[PET-OMat-S (machine-learned potential)] MgV2Ga4 (space group I4/mmm), tantalum dopant on a vanadium site (Ta_V), site fraction 1/8: energy of substitution = 0.28 eV
[hybrid DFT (HSE06)] TaSi2 (space group P3212), platinum dopant on a silicon site (Pt_Si), site fraction 1/18: energy of substitution = 0.54 eV